Relaxed structures from a DFT study of Ta(CH3)3Cl2 adsorbed on Al-terminated Al3Ta(110) precovered with 17.2 H per nm²

They can include metastable forms and reference structures, such as a clean host or a free molecule. Learned potentials proposed many of the starting structures, and made any amorphous part.

A slab (Al66C3Cl2H33Ta19), relaxed in rev-vdW-DF2 with the first 48 atoms held:
123
Lattice="10.8783 0 0 -2.7196 12.8247 0 0 0 27.5" pbc="T T F"
Al 1.36 2.138 6
Al 4.079 2.138 6
Al 6.799 2.138 6
Al 9.518 2.138 6
Al -1.36 6.412 6
Al 1.36 6.412 6
Al 4.079 6.412 6
Al 6.799 6.412 6
Al -1.36 10.687 6
Al 1.36 10.687 6
Al 4.079 10.687 6
Al 6.799 10.687 6
Al 0 0 7.36
Ta 2.72 0 7.36
Al 5.439 0 7.36
Ta 8.159 0 7.36
Ta 0 4.275 7.36
Al 2.72 4.275 7.36
Ta 5.439 4.275 7.36
Al 8.159 4.275 7.36
Al 0 8.55 7.36
Ta 2.72 8.55 7.36
Al 5.439 8.55 7.36
Ta 8.159 8.55 7.36
Al 1.36 2.138 8.72
Al 4.079 2.138 8.72
Al 6.799 2.138 8.72
Al 9.518 2.138 8.72
Al -1.36 6.412 8.72
Al 1.36 6.412 8.72
Al 4.079 6.412 8.72
Al 6.799 6.412 8.72
Al -1.36 10.687 8.72
Al 1.36 10.687 8.72
Al 4.079 10.687 8.72
Al 6.799 10.687 8.72
Ta 0 0 10.079
Al 2.72 0 10.079
Ta 5.439 0 10.079
Al 8.159 0 10.079
Al 0 4.275 10.079
Ta 2.72 4.275 10.079
Al 5.439 4.275 10.079
Ta 8.159 4.275 10.079
Ta 0 8.55 10.079
Al 2.72 8.55 10.079
Ta 5.439 8.55 10.079
Al 8.159 8.55 10.079
Al 1.303 2.126 11.441
Al 9.514 2.134 11.425
Al 4.121 2.178 11.371
Al -1.343 6.426 11.424
Al -1.343 10.674 11.422
Al 1.404 10.692 11.448
Al 4.097 10.695 11.449
Al 6.801 10.688 11.408
Al 6.829 2.188 11.48
Al 1.362 6.427 11.463
Al 4.101 6.398 11.482
Al 6.824 6.411 11.521
Al 2.794 4.345 12.729
Al 5.498 0.01 12.799
Ta 8.189 0.034 12.768
H 2.847 1.795 12.796
Al 8.216 4.336 12.769
Ta 8.166 8.546 12.817
Ta 2.747 8.569 12.841
Al 5.464 8.625 12.807
Ta 0.086 4.234 12.85
Al -0.006 8.688 12.931
Al -2.682 12.727 12.912
Ta 0.052 12.805 12.855
Ta 5.53 4.35 13.172
H 4.17 3.117 13.381
H 4.219 0.627 13.866
H 9.658 3.749 14.081
Al -1.298 6.487 14.139
Al 6.864 10.646 14.095
Al 9.693 1.923 14.245
Al 6.971 2.072 14.227
Al 1.389 6.287 14.196
Al 4.115 6.537 14.246
Al -1.375 10.7 14.222
Al 1.416 10.699 14.245
Al 4.234 10.903 14.21
Al 1.55 2.198 14.318
Al 6.885 6.539 14.313
H 2.962 9.477 14.409
H 2.225 0.528 14.548
H 2.539 7.809 14.471
H 0.562 4.58 14.596
H 7.855 8.18 14.596
H 5.245 12.707 14.573
H 4.553 4.736 14.692
H 6.492 4.775 14.69
H 0.075 6.891 15.233
H 2.949 11.452 15.166
H 8.398 2.485 15.308
H 2.744 5.874 15.253
H 8.361 5.979 15.27
H 5.58 10.313 15.278
H 0.22 1.75 15.42
H 3.045 2.621 15.359
H 5.478 7.024 15.35
H 5.89 1.633 15.53
Al 4.766 3.059 15.521
H 1.127 10.272 15.887
H 0.548 12.724 16.292
Cl -1.437 10.653 16.549
H 1.786 8.053 16.737
H 3.22 9.118 16.803
H 4.932 3.525 17.034
C 1.038 12.464 17.241
H 2.083 12.811 17.209
C 2.314 8.809 17.349
Ta 0.899 10.355 17.767
H 3.242 0.192 18.049
H 2.609 8.333 18.299
H 3.208 11.387 18.83
C 2.261 11.05 19.281
Cl -0.504 9.435 19.354
H 1.838 11.885 19.86
H 2.475 10.222 19.976

A slab (Al66C3Cl2H33Ta19), relaxed in rev-vdW-DF2 with the first 48 atoms held:
123
Lattice="10.8783 0 0 -2.7196 12.8247 0 0 0 27.5" pbc="T T F"
Al 1.36 2.138 6
Al 4.079 2.138 6
Al 6.799 2.138 6
Al 9.518 2.138 6
Al -1.36 6.412 6
Al 1.36 6.412 6
Al 4.079 6.412 6
Al 6.799 6.412 6
Al -1.36 10.687 6
Al 1.36 10.687 6
Al 4.079 10.687 6
Al 6.799 10.687 6
Al 0 0 7.36
Ta 2.72 0 7.36
Al 5.439 0 7.36
Ta 8.159 0 7.36
Ta 0 4.275 7.36
Al 2.72 4.275 7.36
Ta 5.439 4.275 7.36
Al 8.159 4.275 7.36
Al 0 8.55 7.36
Ta 2.72 8.55 7.36
Al 5.439 8.55 7.36
Ta 8.159 8.55 7.36
Al 1.36 2.138 8.72
Al 4.079 2.138 8.72
Al 6.799 2.138 8.72
Al 9.518 2.138 8.72
Al -1.36 6.412 8.72
Al 1.36 6.412 8.72
Al 4.079 6.412 8.72
Al 6.799 6.412 8.72
Al -1.36 10.687 8.72
Al 1.36 10.687 8.72
Al 4.079 10.687 8.72
Al 6.799 10.687 8.72
Ta 0 0 10.079
Al 2.72 0 10.079
Ta 5.439 0 10.079
Al 8.159 0 10.079
Al 0 4.275 10.079
Ta 2.72 4.275 10.079
Al 5.439 4.275 10.079
Ta 8.159 4.275 10.079
Ta 0 8.55 10.079
Al 2.72 8.55 10.079
Ta 5.439 8.55 10.079
Al 8.159 8.55 10.079
Al 9.509 2.146 11.436
Al -1.318 6.385 11.375
Al 4.064 6.418 11.448
Al 6.758 6.391 11.393
Al -1.353 10.663 11.434
Al 6.788 10.684 11.407
Al 1.357 2.138 11.479
Al 6.784 2.149 11.46
Al 4.068 2.152 11.508
Al 1.374 6.404 11.466
Al 1.352 10.676 11.492
Al 4.091 10.683 11.522
Ta 8.16 0.009 12.799
Al 10.832 -0.001 12.814
Ta 0.027 4.29 12.825
Al 2.775 4.265 12.806
Ta 5.486 4.345 12.838
Al 8.192 4.255 12.849
Al -0.017 8.467 12.82
Al 5.429 8.496 12.829
Ta 8.145 8.498 12.778
Ta -0.076 12.802 12.826
Ta 2.695 8.555 12.878
Al 2.712 12.756 12.869
H 8.13 6.702 13.009
H 4.096 0.847 13.633
Al -1.479 10.592 14.127
Al 6.823 10.662 14.081
Al 6.782 2.092 14.164
Al 9.509 2.087 14.176
Al 1.313 6.302 14.231
Al -1.329 6.377 14.248
Al 4.051 6.449 14.213
Al 1.363 2.349 14.269
Al 6.717 6.433 14.266
Al 1.276 10.576 14.292
H 2.105 0.764 14.397
H 3.024 9.572 14.423
Al 4.213 11.012 14.43
H 2.614 11.749 14.424
H 2.582 7.782 14.518
H 0.164 12.008 14.453
H 0.288 4.187 14.638
H 5.811 4.616 14.621
H 8.247 8.576 14.59
H 5.256 12.692 14.619
Al 4.436 3.273 15.105
H -0.319 9.951 15.138
H 5.619 10.024 15.055
H 8.188 2.617 15.229
H 8.101 11.114 15.225
H -0.015 1.709 15.266
H 2.669 2.756 15.326
H 2.69 5.805 15.252
H 8.123 6.06 15.319
H 5.595 1.837 15.408
H 0.001 6.835 15.366
H 5.321 6.868 15.384
H 1.506 10.739 15.988
H 4.476 3.826 16.605
H 3.589 0.268 16.658
H 2.685 8.602 16.662
Cl 4.007 11.279 16.728
H -0.633 12.121 16.682
H 0.95 8.284 16.963
C 0.262 12.388 17.263
C 1.856 8.759 17.37
Ta 1.617 10.854 17.868
H 2.672 0.09 18.183
H 2.116 8.253 18.318
H -0.764 9.672 18.44
C 0.035 10.073 19.088
H -0.394 10.876 19.709
Cl 2.799 11.681 19.666
H 0.37 9.265 19.756

A slab (Al66C3Cl2H33Ta19), relaxed in rev-vdW-DF2 with the first 48 atoms held:
123
Lattice="10.8783 0 0 -2.7196 12.8247 0 0 0 27.5" pbc="T T F"
Al 1.36 2.138 6
Al 4.079 2.138 6
Al 6.799 2.138 6
Al 9.518 2.138 6
Al -1.36 6.412 6
Al 1.36 6.412 6
Al 4.079 6.412 6
Al 6.799 6.412 6
Al -1.36 10.687 6
Al 1.36 10.687 6
Al 4.079 10.687 6
Al 6.799 10.687 6
Al 0 0 7.36
Ta 2.72 0 7.36
Al 5.439 0 7.36
Ta 8.159 0 7.36
Ta 0 4.275 7.36
Al 2.72 4.275 7.36
Ta 5.439 4.275 7.36
Al 8.159 4.275 7.36
Al 0 8.55 7.36
Ta 2.72 8.55 7.36
Al 5.439 8.55 7.36
Ta 8.159 8.55 7.36
Al 1.36 2.138 8.72
Al 4.079 2.138 8.72
Al 6.799 2.138 8.72
Al 9.518 2.138 8.72
Al -1.36 6.412 8.72
Al 1.36 6.412 8.72
Al 4.079 6.412 8.72
Al 6.799 6.412 8.72
Al -1.36 10.687 8.72
Al 1.36 10.687 8.72
Al 4.079 10.687 8.72
Al 6.799 10.687 8.72
Ta 0 0 10.079
Al 2.72 0 10.079
Ta 5.439 0 10.079
Al 8.159 0 10.079
Al 0 4.275 10.079
Ta 2.72 4.275 10.079
Al 5.439 4.275 10.079
Ta 8.159 4.275 10.079
Ta 0 8.55 10.079
Al 2.72 8.55 10.079
Ta 5.439 8.55 10.079
Al 8.159 8.55 10.079
Al 1.333 2.127 11.403
Al 9.517 2.131 11.418
Al 4.121 2.172 11.407
Al -1.34 6.406 11.443
Al 1.369 6.435 11.428
Al -1.355 10.684 11.422
Al 1.397 10.68 11.433
Al 4.092 10.689 11.423
Al 6.807 10.693 11.408
Al 6.818 2.171 11.476
Al 4.122 6.432 11.492
Al 6.842 6.401 11.522
Al 2.821 4.394 12.745
Ta 5.448 12.823 12.738
Ta 0.121 4.244 12.822
Al 8.268 4.205 12.784
Ta 8.191 8.546 12.814
Ta 2.759 8.579 12.85
Al 5.492 8.644 12.761
Al 2.792 12.817 12.802
Al -0.027 8.612 12.866
Ta 0.072 12.776 12.895
H 2.601 1.762 12.971
Ta 5.541 4.357 13.12
Al -2.712 12.823 13.057
H 4.176 3.119 13.286
H 4.229 0.813 13.706
H 1.516 3.466 13.915
Al 9.693 2.13 14.092
Al -1.207 6.299 14.14
Al 1.486 6.373 14.137
H 1.433 8.886 14.139
Al 6.838 10.683 14.087
Al 7.021 2.017 14.222
Al -1.385 10.67 14.187
Al 4.217 10.763 14.154
Al 4.142 6.585 14.262
Al 6.931 6.555 14.291
Al 1.533 10.772 14.307
H 7.93 0.106 14.544
H -0.272 4.576 14.582
H 4.553 4.742 14.644
H 6.532 4.807 14.615
H 7.82 8.166 14.586
H 3.362 8.281 14.566
H 2.528 0.197 14.69
Al 1.579 1.776 14.658
H 0.174 6.896 15.18
H 8.472 2.506 15.261
H 2.775 6.016 15.304
H 8.396 5.97 15.267
H 5.535 7.038 15.321
H 5.592 10.289 15.273
H 3.038 11.277 15.274
H 3.369 2.438 15.35
Al 4.898 3.086 15.549
H 6.01 1.663 15.578
H 1.063 10.342 15.901
H 1.062 1.853 16.166
Cl -1.492 10.756 16.506
H 0.607 12.764 16.478
H 1.669 8.043 16.649
H 3.106 9.089 16.843
H 5.154 3.68 17.004
C 2.179 8.749 17.333
C 1.072 12.412 17.41
H 2.145 12.665 17.383
Ta 0.784 10.293 17.794
H 3.332 0.148 18.243
H 2.433 8.204 18.257
H 3.055 11.164 19.078
Cl -0.721 9.326 19.254
C 2.071 10.821 19.436
H 2.215 9.934 20.075
H 1.631 11.62 20.053

A slab (Al66C3Cl2H33Ta19), relaxed in rev-vdW-DF2 with the first 48 atoms held:
123
Lattice="10.8783 0 0 -2.7196 12.8247 0 0 0 27.5" pbc="T T F"
Al 1.36 2.138 6
Al 4.079 2.138 6
Al 6.799 2.138 6
Al 9.518 2.138 6
Al -1.36 6.412 6
Al 1.36 6.412 6
Al 4.079 6.412 6
Al 6.799 6.412 6
Al -1.36 10.687 6
Al 1.36 10.687 6
Al 4.079 10.687 6
Al 6.799 10.687 6
Al 0 0 7.36
Ta 2.72 0 7.36
Al 5.439 0 7.36
Ta 8.159 0 7.36
Ta 0 4.275 7.36
Al 2.72 4.275 7.36
Ta 5.439 4.275 7.36
Al 8.159 4.275 7.36
Al 0 8.55 7.36
Ta 2.72 8.55 7.36
Al 5.439 8.55 7.36
Ta 8.159 8.55 7.36
Al 1.36 2.138 8.72
Al 4.079 2.138 8.72
Al 6.799 2.138 8.72
Al 9.518 2.138 8.72
Al -1.36 6.412 8.72
Al 1.36 6.412 8.72
Al 4.079 6.412 8.72
Al 6.799 6.412 8.72
Al -1.36 10.687 8.72
Al 1.36 10.687 8.72
Al 4.079 10.687 8.72
Al 6.799 10.687 8.72
Ta 0 0 10.079
Al 2.72 0 10.079
Ta 5.439 0 10.079
Al 8.159 0 10.079
Al 0 4.275 10.079
Ta 2.72 4.275 10.079
Al 5.439 4.275 10.079
Ta 8.159 4.275 10.079
Ta 0 8.55 10.079
Al 2.72 8.55 10.079
Ta 5.439 8.55 10.079
Al 8.159 8.55 10.079
Al 6.789 2.161 11.444
Al 4.087 6.407 11.443
Al 6.806 6.395 11.435
Al -1.352 10.661 11.44
Al 4.076 10.705 11.447
Al 6.79 10.685 11.428
Al 1.353 2.114 11.496
Al 9.516 2.147 11.458
Al 4.072 2.151 11.494
Al -1.349 6.416 11.454
Al 1.37 6.409 11.48
Al 1.37 10.68 11.496
Al 5.462 0.026 12.774
Ta 8.166 0.016 12.796
Al 2.763 4.213 12.848
Ta 5.473 4.31 12.824
Al 8.186 4.308 12.818
Al 5.451 8.498 12.797
Ta 8.119 8.538 12.773
Al -0.039 8.58 12.757
Ta -0.005 12.763 12.838
Al 8.156 12.776 12.809
Ta 0.027 4.277 12.884
Ta 2.699 8.563 12.865
H 4.107 0.981 13.514
H 4.066 9.187 13.985
Al 9.572 2.007 14.209
Al 1.558 2.076 14.239
Al 6.832 2.138 14.164
Al 4.021 6.382 14.175
Al 6.731 6.429 14.171
Al 1.318 6.526 14.215
Al 9.399 6.567 14.194
Al -1.462 10.599 14.165
Al 6.805 10.631 14.155
Al 4.202 11.047 14.308
H 0.784 11.877 14.279
H 2.27 0.467 14.538
H -0.389 3.544 14.498
H 0.396 5.008 14.515
H 5.813 4.668 14.586
H 2.322 8.197 14.621
H 8.467 8.434 14.567
Al 1.437 10.265 14.646
H 5.32 12.768 14.623
Al 4.492 3.239 15.136
H 0.142 1.535 15.199
H 8.261 2.585 15.233
H 2.651 5.936 15.243
H 5.305 6.924 15.238
H -0.107 7.052 15.22
H 8.063 11.158 15.247
H 2.808 2.584 15.332
H 8.055 6.014 15.289
H -0.374 10.036 15.258
H 5.497 10.271 15.274
H 2.932 11.303 15.299
H 5.689 1.843 15.436
H 1.459 10.013 16.252
H 4.514 3.887 16.595
H 3.803 8.976 16.709
H 1.472 12.783 16.653
H -0.103 12.002 17.014
H 2.479 7.905 17.264
C 0.906 12.212 17.403
C 3.098 8.776 17.53
Ta 1.904 10.459 18.232
Cl 3.874 11.727 18.206
H 3.52 0.031 18.3
Cl -0.095 9.235 18.346
H 3.698 8.512 18.424
C 1.843 10.464 20.395
H 0.92 10.96 20.739
H 1.811 9.428 20.77
H 2.707 10.976 20.842

A slab (Al66C3Cl2H33Ta19), relaxed in rev-vdW-DF2 with the first 48 atoms held:
123
Lattice="10.8783 0 0 -2.7196 12.8247 0 0 0 27.5" pbc="T T F"
Al 1.36 2.138 6
Al 4.079 2.138 6
Al 6.799 2.138 6
Al 9.518 2.138 6
Al -1.36 6.412 6
Al 1.36 6.412 6
Al 4.079 6.412 6
Al 6.799 6.412 6
Al -1.36 10.687 6
Al 1.36 10.687 6
Al 4.079 10.687 6
Al 6.799 10.687 6
Al 0 0 7.36
Ta 2.72 0 7.36
Al 5.439 0 7.36
Ta 8.159 0 7.36
Ta 0 4.275 7.36
Al 2.72 4.275 7.36
Ta 5.439 4.275 7.36
Al 8.159 4.275 7.36
Al 0 8.55 7.36
Ta 2.72 8.55 7.36
Al 5.439 8.55 7.36
Ta 8.159 8.55 7.36
Al 1.36 2.138 8.72
Al 4.079 2.138 8.72
Al 6.799 2.138 8.72
Al 9.518 2.138 8.72
Al -1.36 6.412 8.72
Al 1.36 6.412 8.72
Al 4.079 6.412 8.72
Al 6.799 6.412 8.72
Al -1.36 10.687 8.72
Al 1.36 10.687 8.72
Al 4.079 10.687 8.72
Al 6.799 10.687 8.72
Ta 0 0 10.079
Al 2.72 0 10.079
Ta 5.439 0 10.079
Al 8.159 0 10.079
Al 0 4.275 10.079
Ta 2.72 4.275 10.079
Al 5.439 4.275 10.079
Ta 8.159 4.275 10.079
Ta 0 8.55 10.079
Al 2.72 8.55 10.079
Ta 5.439 8.55 10.079
Al 8.159 8.55 10.079
Al 6.788 2.16 11.446
Al 4.086 6.408 11.445
Al 6.806 6.393 11.434
Al -1.352 10.661 11.443
Al 4.076 10.704 11.446
Al 6.791 10.684 11.428
Al 1.358 2.116 11.498
Al 9.516 2.142 11.452
Al 4.072 2.154 11.495
Al -1.354 6.415 11.458
Al 1.369 6.414 11.473
Al 1.37 10.681 11.494
Al 5.455 0.02 12.774
Ta 8.158 0.013 12.792
Ta 5.473 4.311 12.831
Al 8.187 4.29 12.822
Al 5.46 8.498 12.797
Ta 8.129 8.534 12.777
Al -0.027 8.579 12.759
Ta -0.012 12.768 12.842
Al 8.146 12.778 12.811
Al 2.756 4.23 12.851
Ta 0.026 4.279 12.867
Ta 2.709 8.563 12.862
H 4.101 0.988 13.51
H 4.071 9.192 13.984
Al 9.556 2.032 14.195
Al 1.52 2.075 14.241
Al 6.819 2.125 14.167
Al 4.041 6.389 14.182
Al 6.751 6.422 14.168
Al 1.337 6.502 14.205
Al 9.427 6.576 14.209
Al -1.457 10.604 14.168
Al 6.808 10.633 14.156
Al 4.202 11.046 14.309
H 0.794 11.872 14.27
H 2.267 0.474 14.543
H -0.084 3.452 14.479
H 0.085 5.122 14.478
H 5.801 4.66 14.598
H 2.338 8.189 14.615
H 8.47 8.41 14.574
H 5.321 12.773 14.62
Al 1.443 10.254 14.653
Al 4.477 3.235 15.128
H 0.091 1.481 15.18
H 8.262 2.593 15.237
H 5.333 6.926 15.242
H -0.062 7.097 15.211
H 2.754 2.618 15.319
H 2.66 5.931 15.251
H 8.092 5.997 15.284
H -0.371 10.039 15.263
H 5.5 10.273 15.274
H 8.065 11.16 15.25
H 2.931 11.298 15.301
H 5.674 1.831 15.433
H 1.465 9.993 16.257
H 4.49 3.847 16.603
H 3.819 8.969 16.701
H 1.468 12.764 16.663
H -0.101 11.973 17.029
H 2.503 7.891 17.259
C 0.908 12.188 17.415
C 3.119 8.764 17.525
Ta 1.922 10.44 18.236
Cl 3.884 11.719 18.199
H 3.522 0.005 18.313
H 3.725 8.502 18.416
Cl -0.071 9.208 18.362
C 1.877 10.442 20.399
H 1.844 9.406 20.773
H 0.959 10.941 20.751
H 2.746 10.951 20.84

A slab (Al66C3Cl2H33Ta19), relaxed in rev-vdW-DF2 with the first 48 atoms held:
123
Lattice="10.8783 0 0 -2.7196 12.8247 0 0 0 27.5" pbc="T T F"
Al 1.36 2.138 6
Al 4.079 2.138 6
Al 6.799 2.138 6
Al 9.518 2.138 6
Al -1.36 6.412 6
Al 1.36 6.412 6
Al 4.079 6.412 6
Al 6.799 6.412 6
Al -1.36 10.687 6
Al 1.36 10.687 6
Al 4.079 10.687 6
Al 6.799 10.687 6
Al 0 0 7.36
Ta 2.72 0 7.36
Al 5.439 0 7.36
Ta 8.159 0 7.36
Ta 0 4.275 7.36
Al 2.72 4.275 7.36
Ta 5.439 4.275 7.36
Al 8.159 4.275 7.36
Al 0 8.55 7.36
Ta 2.72 8.55 7.36
Al 5.439 8.55 7.36
Ta 8.159 8.55 7.36
Al 1.36 2.138 8.72
Al 4.079 2.138 8.72
Al 6.799 2.138 8.72
Al 9.518 2.138 8.72
Al -1.36 6.412 8.72
Al 1.36 6.412 8.72
Al 4.079 6.412 8.72
Al 6.799 6.412 8.72
Al -1.36 10.687 8.72
Al 1.36 10.687 8.72
Al 4.079 10.687 8.72
Al 6.799 10.687 8.72
Ta 0 0 10.079
Al 2.72 0 10.079
Ta 5.439 0 10.079
Al 8.159 0 10.079
Al 0 4.275 10.079
Ta 2.72 4.275 10.079
Al 5.439 4.275 10.079
Ta 8.159 4.275 10.079
Ta 0 8.55 10.079
Al 2.72 8.55 10.079
Ta 5.439 8.55 10.079
Al 8.159 8.55 10.079
Al 6.789 2.161 11.445
Al 4.087 6.407 11.443
Al 6.806 6.395 11.435
Al -1.352 10.661 11.44
Al 4.076 10.706 11.447
Al 6.79 10.685 11.428
Al 1.353 2.114 11.496
Al 9.516 2.147 11.458
Al 4.072 2.151 11.493
Al -1.349 6.416 11.454
Al 1.37 6.409 11.48
Al 1.37 10.68 11.496
Al 5.462 0.027 12.774
Ta 8.167 0.016 12.795
Al 2.763 4.213 12.848
Ta 5.473 4.31 12.824
Al 8.185 4.308 12.818
Al 5.451 8.498 12.797
Ta 8.119 8.538 12.773
Al -0.039 8.58 12.757
Ta -0.006 12.763 12.838
Al 8.156 12.776 12.809
Ta 0.027 4.277 12.884
Ta 2.699 8.563 12.866
H 4.107 0.978 13.517
H 4.066 9.187 13.984
Al 9.572 2.007 14.209
Al 1.558 2.076 14.239
Al 6.832 2.138 14.164
Al 4.02 6.382 14.175
Al 6.73 6.429 14.172
Al 1.317 6.526 14.215
Al 9.398 6.567 14.194
Al -1.462 10.598 14.165
Al 6.805 10.631 14.155
Al 4.202 11.048 14.307
H 0.78 11.874 14.279
H 2.27 0.468 14.537
H -0.39 3.544 14.498
H 0.397 5.007 14.516
H 5.813 4.668 14.586
H 2.323 8.198 14.622
H 8.466 8.434 14.567
Al 1.437 10.265 14.647
H 5.319 12.769 14.622
Al 4.492 3.239 15.136
H 0.142 1.535 15.199
H 8.261 2.585 15.233
H 2.651 5.937 15.244
H 5.305 6.924 15.239
H -0.107 7.052 15.221
H 8.063 11.159 15.247
H 2.807 2.585 15.331
H 8.054 6.014 15.289
H -0.376 10.035 15.26
H 5.497 10.272 15.274
H 2.929 11.305 15.293
H 5.689 1.844 15.436
H 1.458 10.017 16.253
H 4.514 3.887 16.596
H 1.475 12.793 16.632
H 3.807 8.985 16.704
H -0.096 12.014 17.01
H 2.487 7.921 17.278
C 0.915 12.228 17.391
C 3.108 8.793 17.532
Ta 1.921 10.483 18.229
Cl 3.891 11.752 18.174
H 3.534 0.055 18.283
H 3.714 8.537 18.424
Cl -0.078 9.264 18.372
C 1.881 10.512 20.391
H 0.967 11.021 20.738
H 1.843 9.481 20.779
H 2.754 11.021 20.824

A slab (Al66C3Cl2H33Ta19), relaxed in rev-vdW-DF2 with the first 48 atoms held:
123
Lattice="10.8783 0 0 -2.7196 12.8247 0 0 0 27.5" pbc="T T F"
Al 1.36 2.138 6
Al 4.079 2.138 6
Al 6.799 2.138 6
Al 9.518 2.138 6
Al -1.36 6.412 6
Al 1.36 6.412 6
Al 4.079 6.412 6
Al 6.799 6.412 6
Al -1.36 10.687 6
Al 1.36 10.687 6
Al 4.079 10.687 6
Al 6.799 10.687 6
Al 0 0 7.36
Ta 2.72 0 7.36
Al 5.439 0 7.36
Ta 8.159 0 7.36
Ta 0 4.275 7.36
Al 2.72 4.275 7.36
Ta 5.439 4.275 7.36
Al 8.159 4.275 7.36
Al 0 8.55 7.36
Ta 2.72 8.55 7.36
Al 5.439 8.55 7.36
Ta 8.159 8.55 7.36
Al 1.36 2.138 8.72
Al 4.079 2.138 8.72
Al 6.799 2.138 8.72
Al 9.518 2.138 8.72
Al -1.36 6.412 8.72
Al 1.36 6.412 8.72
Al 4.079 6.412 8.72
Al 6.799 6.412 8.72
Al -1.36 10.687 8.72
Al 1.36 10.687 8.72
Al 4.079 10.687 8.72
Al 6.799 10.687 8.72
Ta 0 0 10.079
Al 2.72 0 10.079
Ta 5.439 0 10.079
Al 8.159 0 10.079
Al 0 4.275 10.079
Ta 2.72 4.275 10.079
Al 5.439 4.275 10.079
Ta 8.159 4.275 10.079
Ta 0 8.55 10.079
Al 2.72 8.55 10.079
Ta 5.439 8.55 10.079
Al 8.159 8.55 10.079
Al 6.79 2.161 11.444
Al 4.087 6.407 11.443
Al 6.807 6.395 11.435
Al -1.352 10.661 11.441
Al 4.076 10.706 11.447
Al 6.791 10.685 11.428
Al 1.353 2.114 11.496
Al 9.516 2.147 11.458
Al 4.072 2.151 11.493
Al -1.349 6.416 11.454
Al 1.37 6.409 11.48
Al 1.37 10.68 11.497
Al 5.462 0.027 12.773
Ta 8.167 0.016 12.795
Al 2.763 4.213 12.847
Ta 5.473 4.31 12.823
Al 8.186 4.308 12.818
Al 5.451 8.498 12.797
Ta 8.119 8.538 12.773
Al -0.039 8.58 12.757
Ta -0.006 12.763 12.838
Al 8.156 12.776 12.809
Ta 0.027 4.277 12.884
Ta 2.699 8.562 12.865
H 4.108 0.976 13.519
H 4.065 9.189 13.983
Al 9.573 2.007 14.209
Al 1.559 2.076 14.239
Al 6.833 2.138 14.164
Al 4.021 6.382 14.175
Al 6.731 6.429 14.171
Al 1.318 6.525 14.215
Al 9.399 6.566 14.193
Al -1.461 10.598 14.167
Al 6.805 10.631 14.155
Al 4.203 11.049 14.307
H 0.778 11.872 14.277
H 2.269 0.467 14.537
H -0.391 3.545 14.498
H 0.398 5.007 14.515
H 5.812 4.668 14.586
H 2.324 8.196 14.621
H 8.465 8.434 14.568
Al 1.438 10.264 14.648
H 5.318 12.768 14.622
Al 4.492 3.238 15.135
H 0.142 1.536 15.2
H 8.262 2.585 15.233
H 2.651 5.936 15.243
H 5.306 6.924 15.238
H -0.106 7.051 15.221
H 8.063 11.159 15.247
H 2.808 2.585 15.332
H 8.055 6.013 15.288
H -0.376 10.037 15.264
H 5.496 10.272 15.273
H 2.924 11.309 15.283
H 5.691 1.844 15.436
H 1.463 10.016 16.255
H 4.517 3.884 16.596
H 1.514 12.8 16.621
H 3.812 8.965 16.68
H -0.06 12.032 17.012
H 2.49 7.92 17.282
C 0.955 12.241 17.385
C 3.123 8.789 17.52
Cl 3.938 11.752 18.125
Ta 1.961 10.493 18.22
H 3.584 0.071 18.276
H 3.74 8.535 18.406
Cl -0.049 9.302 18.403
C 1.963 10.532 20.383
H 1.079 11.082 20.746
H 1.89 9.505 20.777
H 2.865 11.007 20.795

A slab (Al66H24Ta18), relaxed in rev-vdW-DF2 with the first 48 atoms held:
108
Lattice="10.8783 0 0 -2.7196 12.8247 0 0 0 27.5" pbc="T T F"
Al 1.36 2.138 6
Al 4.079 2.138 6
Al 6.799 2.138 6
Al 9.518 2.138 6
Al -1.36 6.412 6
Al 1.36 6.412 6
Al 4.079 6.412 6
Al 6.799 6.412 6
Al -1.36 10.687 6
Al 1.36 10.687 6
Al 4.079 10.687 6
Al 6.799 10.687 6
Al 0 0 7.36
Ta 2.72 0 7.36
Al 5.439 0 7.36
Ta 8.159 0 7.36
Ta 0 4.275 7.36
Al 2.72 4.275 7.36
Ta 5.439 4.275 7.36
Al 8.159 4.275 7.36
Al 0 8.55 7.36
Ta 2.72 8.55 7.36
Al 5.439 8.55 7.36
Ta 8.159 8.55 7.36
Al 1.36 2.138 8.72
Al 4.079 2.138 8.72
Al 6.799 2.138 8.72
Al 9.518 2.138 8.72
Al -1.36 6.412 8.72
Al 1.36 6.412 8.72
Al 4.079 6.412 8.72
Al 6.799 6.412 8.72
Al -1.36 10.687 8.72
Al 1.36 10.687 8.72
Al 4.079 10.687 8.72
Al 6.799 10.687 8.72
Ta 0 0 10.079
Al 2.72 0 10.079
Ta 5.439 0 10.079
Al 8.159 0 10.079
Al 0 4.275 10.079
Ta 2.72 4.275 10.079
Al 5.439 4.275 10.079
Ta 8.159 4.275 10.079
Ta 0 8.55 10.079
Al 2.72 8.55 10.079
Ta 5.439 8.55 10.079
Al 8.159 8.55 10.079
Al 9.514 2.145 11.437
Al -1.315 6.39 11.381
Al 4.061 6.414 11.445
Al 6.754 6.392 11.394
Al 6.785 10.688 11.419
Al 1.356 2.124 11.489
Al 4.066 2.155 11.498
Al 6.789 2.158 11.456
Al 1.369 6.411 11.481
Al -1.347 10.666 11.451
Al 1.358 10.686 11.543
Al 4.077 10.684 11.467
Al 5.435 0.006 12.788
Ta 8.143 0.012 12.781
Ta 0.028 4.293 12.824
Al 2.775 4.255 12.811
Ta 5.489 4.34 12.833
Al 8.196 4.257 12.849
Al -0.025 8.526 12.838
Al 5.417 8.504 12.815
Ta 8.121 8.509 12.793
Al 8.116 12.807 12.823
Ta 2.696 8.552 12.874
Ta -0.048 12.789 12.862
H 8.118 6.71 12.983
H 4.117 0.868 13.638
Al 6.747 10.665 14.135
Al 6.818 2.085 14.169
Al 9.549 2.111 14.171
Al 1.419 2.252 14.236
Al -1.348 6.417 14.241
Al 4.038 6.429 14.198
Al -1.511 10.626 14.164
Al 4.123 10.909 14.192
Al 1.296 6.244 14.26
Al 6.708 6.422 14.261
H 0.467 11.89 14.411
H 2.163 0.653 14.495
H 2.494 7.72 14.479
H 3.109 9.374 14.461
H 0.272 4.303 14.641
H 5.811 4.616 14.615
H 8.259 8.493 14.603
H 5.236 12.651 14.591
Al 1.352 10.345 14.715
Al 4.458 3.249 15.104
H 2.858 11.491 15.099
H 8.227 2.608 15.23
H 5.423 10.198 15.2
H 7.993 11.136 15.248
H 0.02 1.696 15.254
H 2.702 2.733 15.293
H 2.694 5.783 15.264
H 8.116 6.042 15.304
H -0.491 9.997 15.265
H 5.641 1.836 15.409
H 0 6.848 15.353
H 5.311 6.874 15.357
H 1.453 10.059 16.282
H 4.495 3.816 16.598
